Computed values

Compound & Symmetry & Case & Functional & Remark & Near-Fermi-level density of states (DOS, window half-width ≈ 0.4 eV) [states/eV per atom] \\
\hline
CoNiSi$_4$ & P4/mmm, no. 123 & substitutional Ge on the Si site, under -1% of biaxial strain in the (001) plane, 1 in 16 & DFT (PBEsol) & - & 0.190 \\
HfTaNbC$_3$ & P3m1, no. 156 & neutral Hf vacancy, 24-atom cell & DFT (PBEsol) & - & 0.279 \\
TaNbN2 & Cm & Sb substituting for Nb (site 1 of 2), 1 in 6 & DFT (PBE) & - & 0.096 \\
Ga$_4$AlAs$_2$Sb$_3$ & R3m, no. 160 & neutral As vacancy (next to 1 Al and 3 Ga), 30-atom cell & DFT (PBE) & doubtful & 0.155 \\
Sn2GeSi & P3m1 & - & DFT (PBEsol) & doubtful & 0.133 \\
TaNbP2 & P-6m2 & Mo substituting for Ta, 1 in 9 & DFT (PBE) & - & 0.228 \\
GeSi$_3$C$_3$Sn & P3m1, no. 156 & neutral Ge-on-Si antisite defect (site 3 of 3), 32-atom cell & DFT-LDA & - & 0.131 \\
In2AlAsSb2 & F222 & - & DFT-LDA & - & 0.395 \\
C15 TaV$_2$ & - & neutral N interstitial, 24-atom cell & BLYP & doubtful & 0.779 \\
NbWS$_4$ & P$\bar{6}$m2, no. 187 & neutral Nb vacancy, 24-atom cell & DFT-LDA & - & 0.268 \\
NaAgSc$_2$Se$_4$ & P4/mmm, no. 123 & - & r2SCAN meta-GGA & - & 0.220 \\
Ta$_2$NbC$_3$ & C2/m, no. 12 & substitutional S on the C site (site 2 of 2), 1 in 15 & r2SCAN+SOC & - & 0.331 \\
Pd$_4$Se$_3$O & I$\bar{4}$2m, no. 121 & - & DFT-LDA & doubtful & 0.571 \\
cubic perovskite BaMoO$_3$ & - & - & DFT (PBE) & - & 0.414 \\
3R-calcium disilicide & - & neutral Ca vacancy, 48-atom cell & r2SCAN meta-GGA & doubtful: the average over energy may be far from the value at the Fermi level itself, and can even change the other way & 0.120 \\
SnGe & R$\bar{3}$m, no. 166 & - & LAK & - & 0.023 \\
θ-Al$_2$Cu & I4/mcm, no. 140 & - & DFT-LDA & - & 0.350 \\
MgPtHgSi & P63mc & Zn substituting for Hg, 1 in 8 & DFT (PBE) & - & 0.348 \\
Zn4TeSeO2 & P-42m & - & DFT (PBE) & doubtful & 0.086 \\
IrPtSi2 & Pmn21 & (100) surface, 7.1 Å film & WC & - & 0.443 \\
ε-hafnium dihydride & - & neutral N interstitial, 24-atom cell & r2SCAN+rVV10 & - & 0.239 \\
Li$_2$IrGa & F$\bar{4}$3m, no. 216 & substitutional Zn on the Ga site, 1 in 8 & DFT-LDA & - & 0.282 \\
hcp zirconium & - & neutral H interstitial, 36-atom cell & DFT (PBEsol) & - & 1.095 \\
YbC$_6$ & P6$_3$/mmc, no. 194 & - & r2SCAN meta-GGA & - & 0.306 \\